Simulation summary

Task: estimate the mBEEF result for a (100) slab of TaIr [Pmma, orthorhombic] (6.9 Å thick layer).
Answer: workfunction 4.73 eV

Q: What does HSE give for a vanadium dopant on a Si site in tetragonal SiS₂ (1 in every 8 substituted)?
A: The cell length a is 5.589 Å, the c is 8.843 Å, the avg. dopant–NN distance (4 neighbors) is 2.207 Å and the volume change per atom is 1.867 %.

Q: What does r²SCAN give for a Mo dopant on a Zn site in ZnO (1 in every 18 substituted)?
A: The cell length a is 3.273 Å, the c is 5.236 Å, the avg. dopant–NN distance (4 neighbors) is 1.976 Å and the volume change per atom is 2.844 %.

Task: estimate the WC result for neutral Al on the Fe site in FeAl₅ [I4/mcm, tetragonal] (24-site supercell, μ_Al at the Al-rich limit) (remark: doubtful: it includes the strain energy of another functional's geometry).
Answer: E_f 0.64 eV

Q: What does HSE give for a (010)-oriented film of In₅P₂Sb₃ (about 9 Å thick, orientation given in the ordered crystal's axes, with gallium in place of the outermost indium) (remark: doubtful)?
A: The D(E) averaged from about 0.2 eV below to about 0.2 eV above EF is 0.415 states/eV per atom.

Task: estimate the r²SCAN result for Cu substituting for Pt in TaMoRu3Pt3 [P-6m2] (1 in 9).
Answer: cell length a 5.532 Å, c 4.402 Å, avg. dopant–NN distance (12 neighbors) 2.724 Å and volume change per atom -0.762 %

Q: What does GGA-PBEsol give for Cd₅S₃SeTe [Imm2, orthorhombic]?
A: The calculated energy gap is 0.45 eV.

Q: What does BLYP give for a (001) slab of TiPd₈ [I4/mmm, tetragonal] (7.7 Å thick layer)?
A: The workfunction is 4.46 eV.